formula; symmetry; system; functional; remark; result
CsLaIn2I6; R3, rhombohedral; Cd substitutional on In (Cd(In)) (site 1 of 2), 25% Cd; r²SCAN; -; "total spin moment ms of the cell 1 Bohr magnetons; largest local magnetic moment (spin contribution) 0.471 Bohr magnetons"
Ti8Nb; I4/mmm; (110) surface, 18.4 Å film; r²SCAN; -; "mean nearest-neighbor separation 2.835 Å; height difference between the highest and lowest nuclei in the film 16.30 Å; minimum distance between any two atoms 2.766 Å"
In3N2P; Imm2; (100) surface, 3.7 Å film; GGA-PBEsol; -; E_vac − E_CBM 3.95 eV
NbS; P-3m1, trigonal; -; r²SCAN; -; "a 3.297 Å; c-axis lattice parameter 6.633 Å"
Ag2CdSiS4; Pmn21; Bi substituting for Cd, 1 in 4; HSE; -; substitutional energy 2.21 eV
Nb4Mo3Cr; P4/mmm; (110) surface, 6.7 Å film; SOGGA; -; magnetic moment 0.10 μB/atom
Ga4PAs2Sb; I-4; -; GFN1-xTB (tight binding); -; bulk modulus 60 GPa
Ca3BPO3; P63/mmc, hexagonal; Ni substitutional on B (Ni(B)), 1 in 6; AM05; doubtful: the moment doesn't fit the electron count, so bands are partly filled on this k-mesh; "total spin moment ms of the cell 2.84 Bohr magnetons; largest local magnetic moment (spin contribution) 1.394 Bohr magnetons"
Zn3Si2GeC3S3; P31m, trigonal; -; GGA-PBEsol; -; "average high-frequency dielectric constant 8.008; static refractive index n(0) averaged over directions 2.830"
Ag3AsSe4; Pmn21; (100) surface, 11.9 Å film; HLE17; -; ionization potential (IP) 6.28 eV
Mg2AgF5; Cmcm, orthorhombic; Cl substitutional on F (Cl(F)) (site 3 of 3), 1 in 30; r²SCAN; -; substitutional energy 2.55 eV
FeCoHfSi2; I-4m2, tetragonal; Au substitutional on Co (Au(Co)), 1 in 5; r²SCAN; -; DOS within ~0.4 eV of EF 0.430 states/eV per atom
CaZn2P2; P-3m1, trigonal; Te substitutional on P (Te(P)), 1 in 12; optB88-vdW; doubtful: it includes the strain energy of another functional's geometry; substitutional energy 1.05 eV
Ta2Mo; C2/m, monoclinic; (100) surface plane, 8.0 Å film; HSE; -; electron work function 3.93 eV
CdCu5As2S6Se2; Pm, monoclinic; far pair; HISS; -; DOS within ~0.4 eV of EF 0.184 states/eV per atom
InMnGaF6; P312, trigonal; (11-20) surface plane, 8.1 Å film; GGA-PBEsol; -; ionization potential (IP) 5.39 eV
Fe5Al3; Cmmm, orthorhombic; -; DFT-LDA; -; magnetic moment 0.39 μB/atom
YRh2Zn2; P4/mbm, tetragonal; (101) surface plane, 11.2 Å film; HSE; doubtful: it includes the strain energy of another functional's geometry; specific surface energy 1.11 J/m²
Cs4In2S5; P-1; Ba substituting for Cs (3-fold site), 1 in 16; GGA-PBEsol; -; "calculated largest Eg near the Fermi energy 2.149 eV; calculated energy of the lowest unoccupied state relative to the highest occupied state 0.000 eV"
LaCu2P2; P4/nmm, tetragonal; -; r2SCAN+SOC; -; DOS within ~0.2 eV of EF 0.169 states/eV per atom
GeSe2; C2/m, monoclinic; Cl substitutional on Se (Cl(Se)), 1 in 24; r2SCAN+D3(BJ); -; substitutional energy 0.28 eV
PdCuSn; I4/mmm, tetragonal; (001) surface plane, 20.3 Å film; OFR2; doubtful: it includes the strain energy of another functional's geometry; specific surface energy 0.87 J/m²
V3Mo2Cr4; P-3m1; (10-10) surface, 7.2 Å film; N12; doubtful: it includes the strain energy of another functional's geometry; specific surface energy 3.50 J/m²
Ti2Al2Hf2C5; R-3m; neutral Hf vacancy, 33-atom cell; GGA-PBEsol; doubtful: the average over energy may be far from the value at the Fermi level itself, and can even change the other way; DOS within ~0.4 eV of EF 0.205 states/eV per atom